Task: estimate the r2SCAN result for CaCe3S4 (Cmmm).
Answer: net magnetic moment μ 0.36 μB per atom

Task: estimate the r2SCAN result for Co2CuSn (Amm2).
Answer: net magnetic moment μ 0.72 μB per atom

Task: estimate the r2SCAN result for BrClCrFIn (Pmmm) (1/1 SL).
Answer: net magnetic moment μ 0.80 μB per atom

Task: estimate the BEEF-vdW result for Cl2CrFIn (P4/mmm).
Answer: net magnetic moment μ 0.80 μB per atom

Q: What does HSE06 give for TiNi4 (R-3m) (remark: doubtful: the cell isn't fully relaxed)?
A: The net magnetic moment μ is 0.64 μB per atom.

Task: estimate the PBEsol result for AsCaHMn (P4/nmm).
Answer: net magnetic moment μ 0.41 μB per atom

Task: estimate the PBEsol result for BiEr2Se (R-3m).
Answer: net magnetic moment μ 1.24 μB per atom

Task: estimate the TASK result for AsDyO4 (I4_1/amd).
Answer: net magnetic moment μ 0.83 μB per atom